Computed values

## Cl loss from SiCl4* to give SiCl3* and Cl* on the Si-terminated (210) facet of HfSi (axis convention b < c < a)
harmonic transition-state theory on RPBE//rev-vdW-DF2 results
remark: the saddle is mainly another motion than the bond's breaking; the reactant is unbound in this method, so this means little
log10 k_fwd (s⁻¹) at 200 °C: 7.7
log10 k_fwd (s⁻¹) at 300 °C: 8.6
log10 k_fwd (s⁻¹) at 400 °C: 9.1

## anatase TiO2:Sc,V (1 Sc and 1 V at Ti sites, 8-formula-unit cell), minimum-energy configuration among those examined, no residual stress, sp. gr. P-42m, anatase parent-cell axes (a ≤ b), monodomain at constant strain and 0 K
LDA results
remark: the same calculation in r2SCAN+rVV10 missed its lab check
mean zero-frequency dielectric permittivity ε(0): 43.9
static dielectric constant along a: 51.0
static relative permittivity along the b axis: 51.0
ε_c(0): 29.8

## niobium(III) nitride in P-6m2, diffusion of interstitial W
r²SCAN results
QTAIM (Bader) net atomic charge of W at the saddle point: 0.77 e
transition-state tungsten magnetic moment: 0.0 μ_B
defect relaxation volume in the saddle-point configuration: 26.6 Å³
minimum W-N distance at the transition state: 1.84 Å
minimum W-Nb distance at the transition state: 2.23 Å

## L12 Al3Sc in Pm-3m, Ir on Al's site
RPBE results
remark: not checked against measurements
relaxation volume ΔV_rel: -4.0 Å³
minimum dE_f/dε over defect orientations for biaxial tensile strain in the (001) plane: 8 meV/%
upper bound over defect orientations of the formation energy change per unit tensile biaxial strain in the (001) plane: 45 meV/%
rate of change of the formation energy with uniaxial-stress tensile strain along [100], lowest value over orientations: 3 meV/%
maximum ∂E_form/∂ε over orientations, uniaxial tension along [100] with lateral relaxation: 33 meV/%

## amorphous-phase InGaZnO4, 11 O atoms (those within 4 Å of the defect) at an O vacancy (charge +2; the missing O was bonded to 2 In and 1 Ga; nearest metals Ga at 2.1 Å, In at 2.5 Å, In at 2.5 Å, Ga at 2.6 Å and Ga at 3.3 Å)
r²SCAN results
remark: not checked against measurements; a learned potential made the glass; without the cell's charged background, about 0.2 eV higher per unit of positive charge
initial-state contribution to the mean oxygen 1s binding-energy shift from the same atoms in the absence of the defect: 0.24 eV

## monoclinic zirconium(IV) oxide in P2_1/c, Ca substitutional on Zr (Ca_Zr), charge state -2
r²SCAN results
⟨q_Bader⟩ over 2 Zr atoms at 3.5 Å from the defect centre: 2.66 e
net atomic charge from Bader analysis for one O atom 3.6 Å from the center of the defect: -1.30 e
net atomic charge from Bader analysis for one Zr atom 3.9 Å from the center of the defect: 2.63 e

## an O vacancy near the interface of Al2O3 on cation-terminated In0.5Ga0.5As(001), 3.3 Å into the amorphous Al2O3 from interface 2, the lower cation-terminated (001) face of In0.5Ga0.5As against Al2O3, at a site bonded to 3 Al
TASK results
remark: one site in one model; one charge is only metastable; a nearby site is lower; a lower state of another sort isn't counted; a lower structure may be missing; the same calculation in HSE06 missed its lab check
(+2/+1) charge transition level above the VBM of In0.5Ga0.5As: 1.79 eV
(+2/0) charge transition level above the VBM of In0.5Ga0.5As: 1.08 eV

## bare Mo(110) versus amorphous Si3N4 with 4.3 NH2 and 4.3 NH per nm², initial uptake of bis(tert-butylimido)bis(dimethylamido)molybdenum after the inhibitor ethanol (100 Pa; a full layer wherever it stays), precursor supplied at 10 Pa
transition-state theory on r2SCAN+rVV10 (no better than guessing on published processes) results
remark: this method missed its lab check on sticking probabilities; first steps on ideal surfaces, not a film's selectivity; one patch of a glass that a learned potential made; the limits are for a further step that takes 1 s or no time; the slab has a lower form; this approach missed its lab check on selectivity; uptake on Mo(110) is rough; uptake on Si3N4 is rough
lower bound on log10(r_uptake on Mo(110) / r_uptake on Si3N4) at 150 °C: -32.8
lower bound on log10(r_uptake on Mo(110) / r_uptake on Si3N4) at 250 °C: -26.9
lower bound on log10(r_uptake on Mo(110) / r_uptake on Si3N4) at 350 °C: -23.1
upper limit of log10 of the uptake rate on Mo(110) over that on Si3N4 at 150 °C: -16.4
upper limit of log10 of the uptake rate on Mo(110) over that on Si3N4 at 250 °C: -13.5
upper limit of log10 of the uptake rate on Mo(110) over that on Si3N4 at 350 °C: -11.5

## WCl⁺ formation from gas-phase WOCl (e⁻ + WOCl → WCl⁺ + O + 2e⁻)
PBE0-D3(BJ)//ωB97X-D3(BJ) results
remark: not checked against measurements
thermochemical reaction threshold ΔE(0 K): 15.31 eV

## Si_3≡Si• defect near the interface of the Hf0.5Zr0.5O2/SiO2/Si(001) stack, 0.6 Å into the Si from interface 1, the upper (001) face of Si against SiO2, Fermi level at the VBM of Si, against H2 molecules
r²SCAN results
remark: one site in one model; not checked against measurements
E_f from the H-passivated site, q = +1: 1.28 eV
E_f from the H-passivated site, q = 0: 1.12 eV
E_f from the H-passivated site, q = -1: 1.69 eV

## formation of SiF4 and SiH3(NH2) from HF and SiF3(NHSiH3) in aqueous solution, undissociated species, c = 1 mol/L, pure H2O as implicit solvent only
ωB97M-V/SMD//B3LYP-D4 results
remark: checked against only a few measurements; the continuum hydrates HF too weakly
reaction free energy at 25 °C: -42.2 kJ mol⁻¹
electronic reaction energy: -36.1 kJ mol⁻¹

## gaseous Al(acac)2, name: bis(acetylacetonato)aluminium
B2GP-PLYP-D3(BJ)//ωB97X-D3(BJ) results
remark: not checked against measurements
VIE: 4.77 eV
adiabatic ionization energy: 4.43 eV

## Ru(hfac)2(CO)2 adsorbed on Ru(0001), hfac: hexafluoroacetylacetonate
optB88-vdW//rev-vdW-DF2 results
remark: the same calculation in rev-vdW-DF2 missed its lab check
adsorption energy, with more negative values meaning stronger binding: -3.48 eV
formation energy referenced to solid Ru and gas-phase CH4, H2O, HF and H2: 18.70 eV

## symmetric TiN(001)/a-Al2O3/TiN(001) capacitor structure
HSE06 results
remark: one small model of the interface
areal density of electrons transferred to the electrode (Bader): 0.38 per nm²

## CH3CCHC/Ni(111)
RPBE//rev-vdW-DF2 results
remark: the same calculation in rev-vdW-DF2 missed its lab check
E_f (vs. CH4(g), H2(g)): 5.63 eV

## gold in Fm-3m, Fe_Au at the ISF on the (111) plane
PBEsol on r2SCAN geometries results
remark: not checked against measurements
segregation energy at the site closest to the fault plane (negative = bound): 0.074 eV
segregation energy at the lowest-energy site near the fault (negative = bound): 0.003 eV